Simulation summary

| formula | space group | system | method | remark | result | measured |
|---|---|---|---|---|---|---|
| monoclinic Rb4Cu3AuO8 | Cm | - | GW (G0W0@r2SCAN) | - | computed bandgap energy 3.18 eV | - |
| triclinic ordered Hf0.5Zr1.5VN3 | P-1 | neutral Zr vacancy (Vac_Zr) (site 2 of 2), 24-atom cell | PBEsol | doubtful: it relaxed to a cell whose proportions differ from the given one's by over 8% | N(E) within ~0.4 eV of E_F 0.330 states/eV per atom; spin polarization near the Fermi level 4.89 %; total spin magnetic moment of the cell 0.595 μB; largest atomic spin magnetic moment 0.670 μB | - |
| tetragonal Cu2SiSe4 | I-42m | neutral Cu vacancy (VCu), 35-atom cell | HSE06 | - | N(E) within ~0.4 eV of E_F 0.624 states/eV per atom | - |
| orthorhombic Rb3TlTa2S2Br10 | Pmm2 | - | r²SCAN | - | E_f -1.51 eV per atom | - |
| orthorhombic BaYAgTe3 | Cmcm | substitutional Cs impurity at the Ba site (CsBa), 1 in 6 | r²SCAN | - | substitutional energy 2.38 eV | - |
| triclinic Ta4VMoC4 | P-1 | substitutional Zr impurity at the Ta site (Zr_Ta) (site 2 of 2), 1 in 12 | BLYP | - | N(E) within ~0.4 eV of E_F 0.559 states/eV per atom | - |
| hexagonal MgSc4C2S | P-6m2 | (11-20) slab, 8.4 Å film | LDA | - | work function Φ 3.41 eV | - |
| tetragonal Ir3RhCo4Al8 | P4/mmm | - | r²SCAN | doubtful | magnetization M 0.06 μB per atom | - |
| orthorhombic niobium disulphide | Cmcm | - | r2SCAN+D3(BJ) | - | lattice constant a 3.329 angstrom; unit-cell parameter b 5.768 angstrom; lattice parameter c 11.93 angstrom; density 4.553 g/cm³; avg. NN distance r_NN 2.469 angstrom; mean separation ⟨d⟩ between niobium and its 6 closest neighbors 2.470 angstrom | NbS2 (rhombohedral, R3m): density = 4.4 g/cm³ (298 K) |
| tetragonal Pt2Au | I4/mmm | (110) slab, 5.9 Å film | r²SCAN | - | computed bandgap energy 0.00 eV | - |
| trigonal CeAl2Ge2 | P-3m1 | - | HSE06 | - | N(E) within ~0.2 eV of E_F 0.674 states/eV per atom; spin polarization near the Fermi level 66.68 %; largest atomic spin magnetic moment 1.040 μB | - |
| tetragonal TaNb2Si2 | P4/mbm | neutral Nb vacancy (VNb), 30-atom cell, from the pure elements | PBEsol | - | E_f 2.52 eV | - |
| tetragonal HfMoN | P4/nmm | (110) slab, 9.0 Å film | HSE06 | doubtful: it includes the strain energy of another functional's geometry | surface energy 2.17 J/m2 | - |
| rhombohedral CoNi3Si4 | R3 | neutral Si on the Ni site (SiNi), 32-atom cell | GAM | - | N(E) within ~0.4 eV of E_F 0.396 states/eV per atom | - |
| monoclinic Ti4Al7Ge | C2 | middle pair | LDA | - | N(E) within ~0.4 eV of E_F 0.511 states/eV per atom | - |
| tetragonal Pt2NiZn | I4/mmm | (100) slab, 5.8 Å film | AM05 | - | work function Φ 4.80 eV | - |
| trigonal LaScNi2Ga2 | P-3m1 | - | PET-OMat-S (machine-learned potential) | - | Voigt–Reuss–Hill shear modulus 25.71 GPa; VRH-averaged elastic modulus E 70.13 GPa; c11 150.1 GPa; c12 85.98 GPa; c13 53.20 GPa; c33 109.3 GPa | - |
| Zr6GaBi2 | P-62m | neutral Bi vacancy, 27-atom cell, from the pure elements | PBEsol | - | E_f 3.89 eV | - |
| monoclinic indium niobate | P2/c | substitutional Lu impurity at the Nb site (LuNb), 12.5% Lu | PBEsol | - | total spin magnetic moment of the cell 2 μB; largest atomic spin magnetic moment 0.315 μB | - |
| monoclinic Fr5RbH2Cl4 | Cm | middle pair | PET-MAD-S 1.6 (machine-learned potential) | - | pair binding energy (negative = bound) 0.065 eV | - |
| scheelite calcium tungsten oxide | - | substitutional Sc impurity at the Ca site (ScCa), 1 in 8 | r2SCAN+rVV10 | - | substitutional energy 1.02 eV | - |
| monoclinic Na2ThAg2Se4 | C2/m | (001) slab, 13.9 Å film | HSE06 | - | surface energy 0.17 J/m2 | - |
| orthorhombic ordered In0.75Al0.25N | Pmn2_1 | neutral In vacancy (VIn) (site 2 of 3), 32-atom cell, from the pure elements | PET-OMat-S (machine-learned potential) | - | E_f 5.69 eV | - |
| BaPd6Sb4 | P-6m2 | neutral Sb-on-Pd antisite (11-fold site), 33-atom cell, from the pure elements | PET-OMAD-S (machine-learned potential) | - | E_f 1.71 eV | - |